Simulation summary

Al$_{2}$PdRh [Fm$\bar{3}$m, No. 225] by r2SCAN => formation energy -0.97 eV per atom
Al$_{2}$SrGeO$_{6}$ [P$\bar{1}$, No. 2] by r2SCAN => formation energy -2.89 eV per atom